| crystal | symmetry | case | method | remark | result |
|---|---|---|---|---|---|
| cubic Ti2C | - | boron-on-carbon substitution, 25% B | DFT (r2SCAN) | - | density of electronic states g(E) within roughly 0.4 eV on either side of the Fermi level 0.566 states/eV per atom |
| TaV4Cr | F-43m | Mo substituting for Ta, 1 in 4 | DFT-PBE | - | density of electronic states g(E) within roughly 0.4 eV on either side of the Fermi level 0.750 states/eV per atom |
| trigonal Ti4Al2CN | P-3m1 | - | DFT-PBE | - | density of electronic states g(E) within roughly 0.4 eV on either side of the Fermi level 0.440 states/eV per atom |
| hexagonal Au3Zn | P-6m2 | - | DFT-PBE | - | density of electronic states g(E) within roughly 0.4 eV on either side of the Fermi level 0.304 states/eV per atom |
| rhombohedral Li2RhPtGa4 | R-3m | palladium-on-rhodium substitution, under +2% of biaxial strain in the (0001) plane ({111} on the underlying cubic axes), 14.3% Pd | DFT (r2SCAN) | - | density of electronic states g(E) within roughly 0.4 eV on either side of the Fermi level 0.313 states/eV per atom |
| cuprostibite (Cu2Sb) | - | - | DFT-PBEsol | - | density of electronic states g(E) within roughly 0.4 eV on either side of the Fermi level 0.295 states/eV per atom |
| cubic Nb6AlIn | Pm-3 | neutral aluminum-site vacancy, 32-atom cell | revPBE | - | density of electronic states g(E) within roughly 0.4 eV on either side of the Fermi level 1.246 states/eV per atom |
| face-centered cubic Ti | - | - | DFT-PBEsol | - | density of electronic states g(E) within roughly 0.4 eV on either side of the Fermi level 1.631 states/eV per atom |
| tetragonal Sn2GeC | P-4m2 | - | DFT-PBEsol | - | density of electronic states g(E) within roughly 0.4 eV on either side of the Fermi level 0.223 states/eV per atom |
| orthorhombic WTi3O8 | Cmmm | - | DFT (r2SCAN) | doubtful | density of electronic states g(E) within roughly 0.4 eV on either side of the Fermi level 0.390 states/eV per atom; electron spin polarization in an energy window around E_F 59.83 % |
| Ti2HfCN2 | P-3m1 | neutral C vacancy, 24-atom cell | DFT (LDA) | - | density of electronic states g(E) within roughly 0.4 eV on either side of the Fermi level 0.332 states/eV per atom |
| cubic NbNiSi | F-43m | neutral niobium-on-nickel antisite, 24-atom cell | DFT-PBEsol | doubtful | density of electronic states g(E) within roughly 0.4 eV on either side of the Fermi level 0.533 states/eV per atom |
| rhombohedral Bi3Se4 | R-3m | antimony-on-bismuth substitution (site 1 of 2), 1 in 12 | r2SCAN+rVV10 | doubtful | density of electronic states g(E) within roughly 0.4 eV on either side of the Fermi level 0.331 states/eV per atom |
| rhombohedral SnSiGe2 | R3m | neutral germanium-site vacancy (next to 1 Si and 3 Sn), 28-atom cell | DFT-PBEsol | - | density of electronic states g(E) within roughly 0.4 eV on either side of the Fermi level 0.218 states/eV per atom |
| Si3C | P3m1 | B substituting for C, 1 in 9 | GFN1-xTB (tight binding) | - | density of electronic states g(E) within roughly 0.4 eV on either side of the Fermi level 0.119 states/eV per atom |
| monoclinic Ti4NbN5 | C2/m | - | DFT (LDA) | - | density of electronic states g(E) within roughly 0.4 eV on either side of the Fermi level 0.442 states/eV per atom |
| tetragonal Cu4SbAs | P4mm | neutral copper-on-arsenic antisite, 24-atom cell | AM05 | - | density of electronic states g(E) within roughly 0.4 eV on either side of the Fermi level 0.327 states/eV per atom |
| trigonal WMoN2 | P3m1 | neutral nitrogen-site vacancy (next to 3 Mo and 1 W), 36-atom cell | rev-vdW-DF2 | - | density of electronic states g(E) within roughly 0.4 eV on either side of the Fermi level 0.663 states/eV per atom |
| Nb2W2Mo | Cm | Zr substituting for Nb (8-fold site), 25% Zr | DFT-PBEsol | - | density of electronic states g(E) within roughly 0.4 eV on either side of the Fermi level 0.685 states/eV per atom |
| monoclinic Ru2Cu3Al5 | C2/m | - | BLYP | - | density of electronic states g(E) within roughly 0.4 eV on either side of the Fermi level 0.329 states/eV per atom |
| orthorhombic Ta4Nb4C7P | Imm2 | - | DFT-PBEsol | - | density of electronic states g(E) within roughly 0.4 eV on either side of the Fermi level 0.673 states/eV per atom; mixing energy relative to TaNbP2 and TaNbC2 in the Pmm2 structure 75.60 meV/atom |
| monoclinic Ag5CuSn2 | Pm | gold-on-silver substitution (site 2 of 5), under +0.8% of biaxial strain in the (001) plane (on the ordered crystal's own axes), 5% Au | WC | - | density of electronic states g(E) within roughly 0.4 eV on either side of the Fermi level 0.257 states/eV per atom |
| hexagonal TaWN2 | P-6m2 | - | DFT (r2SCAN) | - | density of electronic states g(E) within roughly 0.4 eV on either side of the Fermi level 0.400 states/eV per atom |
| Au5Sn | R32 | - | PBE+D3(BJ) | - | density of electronic states g(E) within roughly 0.4 eV on either side of the Fermi level 0.282 states/eV per atom |